Calculated properties

crystal  symmetry  theory  refractive index extrapolated to infinite wavelength  high-frequency dielectric constant ε∞  index of refraction at 589 nm  long-wavelength birefringence  birefringence (λ = 589 nm)  absorption threshold for vertical transitions at α = 1 μm⁻¹ [eV]
Ca₂GeTe₄  No. 62  r²SCAN+rVV10 shifted to the HSE06 gap  2.58  6.63  3.17  0.162  0.335  2.06
LiPdPSe₄  No. 140  r²SCAN shifted to the HSE06 gap  2.67  7.14  3.20  0.633  1.176  2.17
CsKPb2As2  P3m1  r²SCAN shifted to the HSE06 gap with spin–orbit coupling  3.40  11.5  3.53  0.615  0.928  0.54
Cs₄ZnBi₂  No. 20  r²SCAN+rVV10 shifted to the HSE06 gap  2.61  6.82  3.55  0.570  1.509  1.45